{"formula": "zinc scandium titanium nitride (ZnSc₈Ti₉N₁₈)", "sg": "R-3m", "xc": "r2SCAN, from the optical spectrum", "plasma energy of the free electrons [eV]": 4.49}
{"formula": "tantalum zinc aluminum silicide (Ta₂Zn₃Al₁₄Si)", "sg": "C2/m", "xc": "r2SCAN, from the optical spectrum", "plasma energy of the free electrons [eV]": 4.16}
{"formula": "magnesium zirconium titanium nitride (MgZrTi₂N₄)", "sg": "P4/mmm", "xc": "r2SCAN, from the optical spectrum", "plasma energy of the free electrons [eV]": 5.53}
{"formula": "YCu", "sg": "Pm-3m", "xc": "r2SCAN+rVV10, from the optical spectrum", "plasma energy of the free electrons [eV]": 5.40}
{"formula": "Tl2HgCdO4", "sg": "P4/mmm", "xc": "r2SCAN, from the optical spectrum", "plasma energy of the free electrons [eV]": 4.65}
{"formula": "Li₇MgCu₄Ge₃Si", "sg": "P-42m", "xc": "r2SCAN+rVV10, from the optical spectrum", "plasma energy of the free electrons [eV]": 6.07}
{"formula": "Li₅SiSb₄", "sg": "C2/m", "xc": "r2SCAN, from the optical spectrum", "plasma energy of the free electrons [eV]": 4.23}
{"formula": "CuGeAsSe", "sg": "R3m", "xc": "r2SCAN, from the optical spectrum", "plasma energy of the free electrons [eV]": 1.51}